First-principles data

* amorphous Sn54Zn37In9 oxide: r2SCAN+rVV10 (remark: a learned potential made the glass) density 6.393 g/cm³, Young's modulus 122.615 GPa, mean coordination of the cations 5.356, mean bond length 2.058 Å, formation energy -1.716 eV/atom
* Si–Sc–O–N glass (33.9 at.% Si, 3.4 at.% Sc, 42.7 at.% O and 20.1 at.% N): a learned potential density 2.646 g/cm³, number density 77.121 atoms/nm³, mean coordination of the cations 4.113